BEEF-vdW on rev-vdW-DF2 geometries run on adsorbate-free Al(111) surface, ordered monolayer of the thiol C4H10S (R-SH → RS* + ½ H2, R = butyl), 1-molecule cell, 3.63 molecules/nm² (remark: not checked against measurements) finished: work function of the unfunctionalized surface = 4.29 eV